Calculated properties

At the DFT (r2SCAN) level, Na<sub>3</sub>Cu<sub>3</sub>P<sub>2</sub>Se<sub>7</sub>S (P1) shows a mean separation ⟨d⟩ between selenium and its 2 closest neighbors of 2.327 Å.
According to hybrid DFT (HSE06), K<sub>2</sub>CdGeSe<sub>3</sub>S (Cm) has a mean separation ⟨d⟩ between selenium and its 2 closest neighbors of 2.539 Å and a mean separation ⟨d⟩ between sulfur and its 2 closest neighbors of 2.411 Å.
According to hybrid DFT (HSE06), Ga2Te2Se (Cc) has a mean separation ⟨d⟩ between selenium and its 2 closest neighbors of 2.359 Å and a mean separation ⟨d⟩ between tellurium and its 2 closest neighbors of 2.659 Å.
At the DFT (PBEsol) level, MgLa<sub>2</sub>FeSeS<sub>5</sub> (P1) shows a mean separation ⟨d⟩ between selenium and its 2 closest neighbors of 2.543 Å.
At the DFT (r2SCAN) level, Au<sub>4</sub>Bi<sub>4</sub>O<sub>4</sub>SeS<sub>3</sub> (Imm2) shows a mean separation ⟨d⟩ between selenium and its 2 closest neighbors of 2.501 Å.
At the HSE06+D3 level, P<sub>8</sub>Se<sub>11</sub>S (P1) shows a mean separation ⟨d⟩ between selenium and its 2 closest neighbors of 2.275 Å.